DFT results

MgCdSi2P4 [I-4], Si vacancy, site 2d at 0 0.5 0.75, in the growth that favours it most / r2SCAN with HSE06 band edges (remark: further charges may be stable) / E_f(q = -4, E_F = E_VBM) 10.73 eV
θ-aluminium oxide, V_O–Mg_Al pair / PBE0 / (+1/-1) thermodynamic transition level above the valence band edge 4.15 eV
ZnPdF₆ [R3̄, rhombohedral], (0001) facet, a half-occupied layer of Zn termination above 3 F / r²SCAN / surface formation energy 0.7 J m⁻²
Ni₂GaO₄ [Fd3̄m, cubic], (1 1 0) facet, NiGaO₂ termination above O and, on the other side, NiO₂ termination above NiGaO₂ / r²SCAN / average surface energy 1.70 J m⁻² / mean tensile surface stress τ (in-plane average) -0.2 N/m
trigonal Te [P3121], Br on Te's site / r2SCAN+rVV10 with HSE06 band edges / zero-phonon line energy E_ZPL for capture of a hole by the defect with charge 0 0.45 eV / relaxation energy for hole capture in charge state 0 0.22 eV / mean phonon energy E_ph for capture of a hole by the 0 charge state 9 meV / lower limit on the Huang–Rhys factor for hole capture by a center of charge 0 24.7 / classical barrier for nonradiative hole capture in charge state 0 0.06 eV
KPr(SO₄)₂ [P1̄, triclinic], (0 1 1) facet, K termination above O, from the bulk band edges / HSE (remark: 4f levels left out) / ionization energy 7.3 eV
zirconium(IV) molybdate (ZrMo₂O₈) [C2/m, monoclinic], Nb_Zr defect / HSE / zero-phonon line energy E_ZPL for capture of a hole by the defect with charge 0 3.74 eV / relaxation energy for hole capture in charge state 0 0.53 eV / mean phonon energy E_ph for capture of a hole by the 0 charge state 112 meV / lower limit on the Huang–Rhys factor for hole capture by a center of charge 0 4.7 / classical barrier for nonradiative hole capture in charge state 0 4.88 eV / peak photon energy emitted if hole capture by the 0 charge state is radiative 3.21 eV
ordered CdSiAs₀.₅P₁.₅ [C2, monoclinic], V_As defect / HSE / (+3/+2) thermodynamic transition level above the valence band edge 0.24 eV / (+3/+2) thermodynamic transition level below the conduction band edge 1.67 eV / (+2/+1) thermodynamic transition level above the valence band edge 0.32 eV / (+2/+1) thermodynamic transition level below the conduction band edge 1.59 eV / (+1/0) thermodynamic transition level above the valence band edge 0.67 eV / (+1/0) thermodynamic transition level below the conduction band edge 1.24 eV
yttrium orthoscandate (YScO₃) [Ibca, orthorhombic], Hᵢ defect / HSE / (+1/-1) thermodynamic transition level above the valence band edge 3.70 eV / (+1/-1) thermodynamic transition level below the conduction band edge 1.94 eV
diamond cubic Si [Fd-3m], interstitial C next to interstitial F / r²SCAN / (0/-1) thermodynamic transition level above the valence band edge 0.51 eV
Sr₂ZnHfS₅ [Cmc2₁, orthorhombic], (1 0 0) facet, Sr₂ZnHfS₅ termination above Sr₂ZnHfS₅, from the bulk band edges / HSE / ionization energy 5.6 eV
In2Bi [P63/mmc], (11-20) surface, ending in In2Bi over In2Bi / r2SCAN+rVV10 / surface formation energy 0.4 J m⁻²